r2SCAN meta-GGA run on fluorite iridium(IV) oxide [Fm-3m] (remark: doubtful) finished: D_calc = 12.45 g cm⁻³; vs measured: IrO2 (tetragonal, P42/mnm): density = 11.66 g/cm³
GGA-PBE run on perovskite barium metastannate finished: G_VRH = 86.99 GPa, Hill-averaged Young's modulus = 209.9 GPa, C11 = 226.9 GPa, C12 = 65.18 GPa, C44 = 91.32 GPa; vs measured: shear modulus = 99.9 GPa (cubic, ceramic, 298 K, about 95% dense), Young's modulus = 244 GPa (cubic, ceramic, 298 K, about 95% dense)